First-principles data

compound  case  functional  remark  result
C6H6 on Ru(0001)  periodic surface cell of 1.02 square nanometres  rev-vdW-DF2  not checked against measurements; a forced packing, past saturation  average chemisorption or physisorption energy per adsorbate at 3.9 per nm², negative if bound -0.42 eV
adlayer of PhMe on Mo(110)  periodic surface cell of 1.75 square nanometres  RPBE//rev-vdW-DF2  not checked against measurements; a forced packing, past saturation  average chemisorption or physisorption energy per adsorbate at 2.9 per nm², negative if bound 0.18 eV